First-principles data

## Ti3GaC (space group Pm-3m), neutral C vacancy, 40-atom cell, from the pure elements
r2SCAN+SOC results
E_f: 2.52 eV

## ScGaO3 (space group C2/c)
HISS results
average electron effective mass: 0.50 mₑ

## CoCu2Al (space group R3m), (11-20) slab, slab thickness = 3.9 Å
PET-OMat-S (machine-learned potential) results
γ_surf: 1.63 J/m²

## brownmillerite-type dicalcium aluminate, Al-site Ge (4-fold site), 1 out of 8
GW (G0W0 from r2SCAN) results
remark: doubtful
calculated widest DOS gap near the Fermi level E_F: 2.514 eV

## TiVSnS6 (space group R3), freestanding sheet, 2 ML
DFT (LDA) results
calculated E_g: 0.00 eV

## MgPb3S3Se (space group Cm), (010) slab, slab thickness = 4.1 Å
TASK results
E_vac − E_CBM: 1.86 eV

## PdNiCuSn (space group I-4m2), Sn-site Ga, 1 out of 8
DFT-r2SCAN results
lattice parameter a: 3.913 Å
c lattice constant: 7.307 Å
mean dopant–neighbour distance over the 12 closest atoms: 2.654 Å
relative change in volume per atom: -1.408 %

## BaPt2CuAu2 (space group Cccm)
DFT-PBEsol results
V/N: 19.3 Å³/atom